Computed values

| Crystal | Symmetry | System | Functional | Remark | Substitutional energy [eV] |
|---|---|---|---|---|---|
| Rh2InSi | P4/mmm | Cd_In, substitution level 1/8 | PET-OMat-S (machine-learned potential) | - | -0.18 |
| GaGeSb | P-3m1 | Si_Ge, substitution level 1/8 | DFT-PBEsol | - | 0.18 |
| Ag2Cr2SiS6 | C2/m | I_S (3-fold site), substitution level 1/18 | SCAN+rVV10 | not the ground state; doubtful: it includes the strain energy of another functional's geometry | 0.93 |
| Hf3S2SeTe3 | Cm | Sc_Hf (next to 2 S, 1 Se and 3 Te), substitution level 1/9 | r2SCAN+D3(BJ) | - | -0.49 |
| Ge2Sb4SeTe7 | Pm | Br_Te (site 2 of 7), substitution level 1/14 | SevenNet-0 (machine-learned potential) | doubtful: it includes the strain energy of another functional's geometry | -0.62 |
| Sr3Au9Ag2 | C2/m | Zn_Au (8-fold site), substitution level 1/18 | DFT-HSE06 | - | -0.10 |
| ScTiIrCo | F-43m | Hf_Ti, substitution level 1/8 | DFT-r2SCAN | - | -0.14 |
| Ti3AlC | Pm-3m | Mg substituting for Al, 1 in 8 | vdW-DF3-opt2 | doubtful: it includes the strain energy of another functional's geometry | 1.17 |
| SrTa2V2O11 | Cm | Zr substituting for V (site 2 of 2), 1 in 4 | DFT-r2SCAN | - | 0.48 |
| PtCoO2 delafossite | - | Si_Co, substitution level 1/7 | r2SCAN+rVV10 | doubtful: it includes the strain energy of another functional's geometry | -2.77 |
| AuInSn | F-43m | Hg_In, substitution level 1/8 | DFT-HSE06 | - | 0.26 |
| Nb3Au2 | I4/mmm | Pt_Nb (next to 2 Au and 12 Nb), substitution level 1/15 | r2SCAN+SOC | - | 0.02 |